Simulation summary

IrAl (Pm-3m, cubic), I bound to the Ir vacancy, I next to 8 Al and 6 Ir, including the vacancy's formation, I taken from HI with release of H2, removed Ir referred to the pure element by PBEsol on rescaled r2SCAN geometries (remark: not checked against measurements; the real crystal is probably full of vacancies, unlike this ideal one) => dissolution energy neglecting zero-point vibrations 7.40 eV, solution energy E_sol with r²SCAN ZPE 7.41 eV
single interstitial K atom in a-TiB2, relaxed from the largest voids, mean over sites by PBEsol on r2SCAN geometries (remark: not checked against measurements; a learned potential made the glass; the glass settled further at some sites; an estimate, as the glass settled further at some sites) => formation energy in the K-rich limit (bulk K reference) 2.97 eV
Mo2N (I41/amd), K on Mo's site by RPBE on r2SCAN geometries (remark: not checked against measurements; the host's order may not be its lowest; the perfect host can distort, which makes this less sure) => dissolution energy of K with elemental bulk K and Mo as reference states 3.15 eV
V2AlC (P63/mmc), interstitial Os by optB86b-vdW on r2SCAN geometries (remark: not checked against measurements) => Os defect formation energy (reference: elemental bulk Os) 3.27 eV
single interstitial Be atom in a-Mo2C, relaxed from the largest voids, mean over sites by DFT (r2SCAN) (remark: not checked against measurements; a learned potential made the glass) => formation energy in the Be-rich limit (bulk Be reference) -0.17 eV
Ta2C (P-3m1, trigonal), Sb(Ta) defect by PBEsol on r2SCAN geometries (remark: not checked against measurements) => dissolution energy of Sb with elemental bulk Sb and Ta as reference states 3.76 eV
TaC (Fm-3m, cubic), Sb(C) defect by RPBE on r2SCAN geometries (remark: not checked against measurements; may not be converged with the cell's size) => defect formation energy of dissolved Sb, carbon chemical potential from diamond, Sb from its bulk 8.23 eV
CoSi2 (Fm-3m), Pd on Si's site, rich limits set by the pure elements or spontaneous vacancies, ignoring other compounds by PBEsol on r2SCAN geometries (remark: not checked against measurements) => heat of solution of bulk palladium at the Co-rich limit 0.54 eV, heat of solution of bulk palladium at the Si-rich limit 1.41 eV